When the (100) surface of WTiO4 (I-4m2) (7.9 Å film) is calculated with DFT-PBE, the average nearest-neighbor distance ⟨d$_{NN}$⟩ is 1.897 angstrom, the film thickness t from the outermost nuclear positions is 6.871 angstrom and the shortest interatomic distance d$_{min}$ is 1.783 angstrom. We ran DFT-PBE on a rock-salt hafnium(IV) carbide(001) slab (Fm-3m, no. 225) (d$_{slab}$ = 11.6 Å) and found that its average nearest-neighbor distance ⟨d$_{NN}$⟩ is 2.281 angstrom, its film thickness t from the outermost nuclear positions is 9.328 angstrom and its shortest interatomic distance d$_{min}$ is 2.228 angstrom. When WTa2CN2(010) surface (Amm2, orthorhombic) (d_slab = 17.5 Å) is calculated with DFT-PBEsol, the average nearest-neighbor distance ⟨d$_{NN}$⟩ is 2.169 angstrom, the film thickness t from the outermost nuclear positions is 15.91 angstrom and the shortest interatomic distance d$_{min}$ is 2.077 angstrom. When an InAl$_{2}$NP$_{2}$(11-20) slab (P3m1, no. 156) (d$_{slab}$ = 3.7 Å) is calculated with DFT-PBE, the average nearest-neighbor distance ⟨d$_{NN}$⟩ is 2.127 angstrom, the film thickness t from the outermost nuclear positions is 2.911 angstrom and the shortest interatomic distance d$_{min}$ is 1.830 angstrom. We ran DFT-PBEsol on a PtPdGeSi(100) slab (Pmn2$_{1}$, no. 31) (d$_{slab}$ = 3.6 Å) and found that its average nearest-neighbor distance ⟨d$_{NN}$⟩ is 2.413 angstrom, its film thickness t from the outermost nuclear positions is 2.896 angstrom and its shortest interatomic distance d$_{min}$ is 2.372 angstrom. When a (111) surface slab of cobalt metal (approx. thickness 8 Å, Rh instead of the outermost Co) is calculated with DFT-PBE, the average nearest-neighbor distance ⟨d$_{NN}$⟩ is 2.495 angstrom, the vertical height h between the lowest and highest atoms is 6.361 angstrom and the distance from a substituted site to the nearest host atom in the film is 2.594 angstrom. When a LaScSb(100) slab (I4/mmm, no. 139) (d$_{slab}$ = 6.7 Å) is calculated with DFT-PBEsol, the average nearest-neighbor distance ⟨d$_{NN}$⟩ is 3.072 angstrom, the film thickness t from the outermost nuclear positions is 4.804 angstrom and the shortest interatomic distance d$_{min}$ is 2.980 angstrom. When a PdAl$_{2}$(311) slab (Fm-3m, no. 225) (d$_{slab}$ = 3.6 Å) is calculated with DFT (r2SCAN), the average nearest-neighbor distance ⟨d$_{NN}$⟩ is 2.428 angstrom, the film thickness t from the outermost nuclear positions is 2.331 angstrom and the shortest interatomic distance d$_{min}$ is 2.392 angstrom. When a GaHg(001) slab (P2$_{1}$3, no. 198) (d$_{slab}$ = 8.6 Å) is calculated with DFT-PBE, the average nearest-neighbor distance ⟨d$_{NN}$⟩ is 2.761 angstrom, the film thickness t from the outermost nuclear positions is 6.449 angstrom and the shortest interatomic distance d$_{min}$ is 2.652 angstrom. When a wurtzite indium monophosphide(10-10) slab (d$_{slab}$ = 14.4 Å) is calculated with DFT-PBEsol, the average nearest-neighbor distance ⟨d$_{NN}$⟩ is 2.515 angstrom, the film thickness t from the outermost nuclear positions is 12.51 angstrom and the shortest interatomic distance d$_{min}$ is 2.445 angstrom. We ran DFT-PBEsol on a TiCrC$_{2}$(11-20) slab (R-3m, no. 166) (d$_{slab}$ = 4.4 Å) (remark: doubtful) and found that its average nearest-neighbor distance ⟨d$_{NN}$⟩ is 1.967 angstrom, its film thickness t from the outermost nuclear positions is 3.043 angstrom and its shortest interatomic distance d$_{min}$ is 1.908 angstrom. We ran DFT-PBE on a D022 zirconium trialuminide(100) slab (d$_{slab}$ = 5.9 Å) and found that its average nearest-neighbor distance ⟨d$_{NN}$⟩ is 2.779 angstrom, its film thickness t from the outermost nuclear positions is 4.095 angstrom and its shortest interatomic distance d$_{min}$ is 2.753 angstrom. When a sheet of GaSe (P-6m2) (2 layers) is calculated with PBE+D3(BJ), the average nearest-neighbor distance ⟨d$_{NN}$⟩ is 2.468 angstrom, the vertical height h between the lowest and highest atoms is 12.79 angstrom and the mean layer spacing is 7.960 angstrom. We ran DFT (r2SCAN) on a BaTeS$_{2}$(100) slab (P-42$_{1}$m, no. 113) (d$_{slab}$ = 10.8 Å) and found that its average nearest-neighbor distance ⟨d$_{NN}$⟩ is 2.629 angstrom, its film thickness t from the outermost nuclear positions is 10.05 angstrom and its shortest interatomic distance d$_{min}$ is 2.408 angstrom. We ran rev-vdW-DF2 on a two-dimensional crystal of α-germanium(II) selenide (Pnma, no. 62) (3L) and found that its average nearest-neighbor distance ⟨d$_{NN}$⟩ is 2.569 angstrom, its vertical height h between the lowest and highest atoms is 13.67 angstrom and its mean layer spacing is 5.524 angstrom. When a CoNiSi$_{4}$(11-20) slab (R-3m, no. 166) (d$_{slab}$ = 7.5 Å) is calculated with DFT (LDA), the average nearest-neighbor distance ⟨d$_{NN}$⟩ is 2.285 angstrom, the film thickness t from the outermost nuclear positions is 5.699 angstrom and the shortest interatomic distance d$_{min}$ is 2.253 angstrom. We ran DFT-PBE on a NiAgAl$_{2}$(11-20) slab (R3m, no. 160) (d$_{slab}$ = 4.3 Å) and found that its average nearest-neighbor distance ⟨d$_{NN}$⟩ is 2.532 angstrom, its film thickness t from the outermost nuclear positions is 2.960 angstrom and its shortest interatomic distance d$_{min}$ is 2.335 angstrom. When an ordered Hf$_{0.5}$Ti$_{0.5}$Si$_{2}$(110) slab (F222, no. 22) (d$_{slab}$ = 8.5 Å) is calculated with DFT-PBE, the average nearest-neighbor distance ⟨d$_{NN}$⟩ is 2.544 angstrom, the film thickness t from the outermost nuclear positions is 7.729 angstrom and the shortest interatomic distance d$_{min}$ is 2.463 angstrom. When a palladium ditelluride(001) slab (Pa-3, no. 205) (d$_{slab}$ = 9.8 Å) is calculated with DFT-PBEsol, the average nearest-neighbor distance ⟨d$_{NN}$⟩ is 2.683 angstrom, the film thickness t from the outermost nuclear positions is 8.341 angstrom and the shortest interatomic distance d$_{min}$ is 2.671 angstrom. We ran DFT-PBEsol on an orthorhombic platinum monosilicide(100) slab (Pnma, no. 62) (d$_{slab}$ = 16.8 Å) and found that its average nearest-neighbor distance ⟨d$_{NN}$⟩ is 2.399 angstrom, its film thickness t from the outermost nuclear positions is 15.77 angstrom and its shortest interatomic distance d$_{min}$ is 2.342 angstrom. We ran DFT-PBEsol on an AuInSn(10-11) slab (R-3m, no. 166) (d$_{slab}$ = 8.0 Å) and found that its average nearest-neighbor distance ⟨d$_{NN}$⟩ is 2.739 angstrom, its film thickness t from the outermost nuclear positions is 6.537 angstrom and its shortest interatomic distance d$_{min}$ is 2.669 angstrom. When a TiVSi$_{4}$(010) slab (P2$_{1}$/m, no. 11) (d$_{slab}$ = 7.1 Å) is calculated with DFT-PBE, the average nearest-neighbor distance ⟨d$_{NN}$⟩ is 2.452 angstrom, the film thickness t from the outermost nuclear positions is 5.613 angstrom and the shortest interatomic distance d$_{min}$ is 2.374 angstrom. When a HfTi$_{2}$N$_{3}$(010) slab (Immm, no. 71) (d$_{slab}$ = 8.7 Å) is calculated with DFT-PBE, the average nearest-neighbor distance ⟨d$_{NN}$⟩ is 2.101 angstrom, the film thickness t from the outermost nuclear positions is 6.629 angstrom and the shortest interatomic distance d$_{min}$ is 2.021 angstrom. When a two-dimensional crystal of ordered GaTe$_{0.5}$Se$_{0.5}$ (P3m1, no. 156) (2L) is calculated with PBE+D3(BJ), the average nearest-neighbor distance ⟨d$_{NN}$⟩ is 2.513 angstrom, the vertical height h between the lowest and highest atoms is 12.87 angstrom and the mean layer spacing is 7.846 angstrom. When the (110) surface of BaSrCa8 (P4/m) (12.4 Å film) is calculated with DFT-PBEsol, the average nearest-neighbor distance ⟨d$_{NN}$⟩ is 3.825 angstrom, the film thickness t from the outermost nuclear positions is 11.03 angstrom and the shortest interatomic distance d$_{min}$ is 3.790 angstrom. When a ScGaAl$_{2}$P$_{4}$(110) slab (P4/mmm, no. 123) (d$_{slab}$ = 10.3 Å) is calculated with DFT (r2SCAN), the average nearest-neighbor distance ⟨d$_{NN}$⟩ is 2.477 angstrom, the film thickness t from the outermost nuclear positions is 8.084 angstrom and the shortest interatomic distance d$_{min}$ is 2.422 angstrom. When an ordered Ta$_{0.25}$Nb$_{0.75}$Ru(010) slab (Cmmm, no. 65) (d$_{slab}$ = 11.9 Å) is calculated with DFT-PBEsol, the average nearest-neighbor distance ⟨d$_{NN}$⟩ is 2.615 angstrom, the film thickness t from the outermost nuclear positions is 11.00 angstrom and the shortest interatomic distance d$_{min}$ is 2.558 angstrom. We ran DFT-PBEsol on the (010) surface of ZrO2 (Pnma) (8.0 Å film) and found that its average nearest-neighbor distance ⟨d$_{NN}$⟩ is 1.949 angstrom, its film thickness t from the outermost nuclear positions is 6.418 angstrom and its shortest interatomic distance d$_{min}$ is 1.932 angstrom. When a corundum-type diindium trioxide(0001) slab (R-3c, no. 167) (d$_{slab}$ = 9.7 Å) is calculated with DFT-PBEsol, the average nearest-neighbor distance ⟨d$_{NN}$⟩ is 2.083 angstrom, the film thickness t from the outermost nuclear positions is 7.372 angstrom and the shortest interatomic distance d$_{min}$ is 1.994 angstrom. We ran DFT-PBE on a rock-salt barium monoselenide(110) slab (Fm-3m, no. 225) (d$_{slab}$ = 14.1 Å) and found that its average nearest-neighbor distance ⟨d$_{NN}$⟩ is 3.222 angstrom, its film thickness t from the outermost nuclear positions is 11.64 angstrom and its shortest interatomic distance d$_{min}$ is 3.177 angstrom. We ran DFT-PBE on a tungsten diarsenide(100) slab (C2/m, no. 12) (d$_{slab}$ = 4.0 Å) and found that its average nearest-neighbor distance ⟨d$_{NN}$⟩ is 2.549 angstrom, its film thickness t from the outermost nuclear positions is 2.236 angstrom and its shortest interatomic distance d$_{min}$ is 2.542 angstrom. We ran DFT-PBEsol on a TaNbO$_{5}$(010) slab (Cm, no. 8) (d$_{slab}$ = 9.6 Å) and found that its average nearest-neighbor distance ⟨d$_{NN}$⟩ is 1.883 angstrom, its film thickness t from the outermost nuclear positions is 8.607 angstrom and its shortest interatomic distance d$_{min}$ is 1.790 angstrom.